First-principles data

MgLi2SiSSe3 [No. 8] was studied in DFT (PBEsol), where its conduction-band effective mass equals 0.25 m₀. Within HISS, LiNbO2 (lithium niobite) [No. 194] (+2% equibiaxial strain in (10-10)) (remark: without LO-TO splitting) is found to have a highest-frequency Γ mode without LO–TO splitting of 742 1/cm.